Calculated properties

Within DFT-r2SCAN, Ag3PtSr4 (space group Pmm2, No. 25) is found to have an unscreened Drude plasma frequency ħω_p of 3.77 eV, a minimum Drude plasma frequency over polarization directions of 2.94 eV, an energy of the lowest-lying plasmon of 6.18 eV, a −ε′/ε″ (633 nm) of 0.41, a solar absorptance of an opaque sample of 43 % and a daylight transmittance of a 10 nm film of 41 %.

Within DFT-r2SCAN, PRu2Zn (space group Cmcm, No. 63) is found to have an unscreened Drude plasma frequency ħω_p of 4.17 eV, a minimum Drude plasma frequency over polarization directions of 3.45 eV, an energy of the lowest-lying plasmon of 21.75 eV, a solar absorptance of an opaque sample of 50 %, a daylight transmittance of a 10 nm film of 29 % and a bandwidth of hyperbolic dispersion of 0.00 eV.